Simulation summary

r²SCAN+rVV10 run on Ge₂Sc₂Te₅ [#164] finished: formation energy = -0.8 eV/atom
PBE+D3(BJ) run on Cs2RbI3 [I4/mmm], +3% uniaxial strain along [001], other dimensions held finished: computed smallest direct gap = 3.863 eV
WC run on α-quartz silica, -2% uniaxial strain parallel to [0001] finished: energy relative to the unstrained cell = 1.674 meV/atom, uniaxial stress, positive in tension = -1.859 GPa
PET-OMAD-S+D3(BJ) (machine-learned potential) run on ordered In₀.₅Ga₀.₅Se [#164], -2.4% (0001) biaxial strain finished: energy relative to the unstrained cell = 9.543 meV/atom, mean in-plane stress, positive in tension = -2.648 GPa
DFT-PBEsol run on fcc cobalt finished: elastic Debye temperature = 543.3 K [experiment: Debye temperature 410 K (cubic)]
DFT-PBEsol run on rock-salt cesium bromide, at a pressure of 1 GPa finished: volume = 43 Å³/atom
DFT-PBE run on CdHgBe₃Se₅ [#44] finished: volume = 22 Å³/atom
DFT-PBE run on Ta₂Nb₂CN₃ [#156], +1% (0001) biaxial strain finished: volume = 11 Å³/atom
DFT (LDA) run on Ta₄WCN₄ [#156] finished: formation energy = -1.2 eV/atom
DFT-PBE run on GeSSe, 2D form, in the SnSSe lattice finished: lowest optical phonon at the zone centre (negative if imaginary) = 64.81 cm⁻¹
HSEsol run on Pb2TiSnO6 [Fm-3m] finished: computed band gap = 4.1 eV
DFT-PBEsol run on hexagonal diamond tin [#194] finished: lattice constant a = 4.612 Å, lattice constant c = 7.576 Å, density = 5.651 g/cm³, mean distance to the nearest neighbour = 2.826 Å, shortest distance from Sn to its first shell of neighbours = 2.826 Å, longest distance from Sn to its first shell of neighbours = 2.840 Å [experiment: Sn (β (white, tetragonal), I41/amd): density 7.298 g/cm³]
DFT-PBEsol run on SnGe7 [P3m1] finished: lowest optical phonon at the zone centre (negative if imaginary) = 39.31 cm⁻¹
MACE-MPA-0 (machine-learned potential) run on Co₂RuCu [#187] (remark: without LO-TO splitting) finished: highest zone-center phonon = 231 cm-1
DFT-PBE run on TaCd3 [Pm-3m], -1% biaxial strain in the (001) plane finished: density of states within about 0.2 eV of the Fermi level = 0.386 states/eV per atom, mean Fermi velocity = 5.134 10⁵ m/s, energy relative to the unstrained cell = 2.108 meV/atom, mean in-plane stress, positive in tension = -1.520 GPa
PBE+U run on Mg2CrMn2O8 [Pmn21] finished: largest spin moment on one atom = 3.130 μB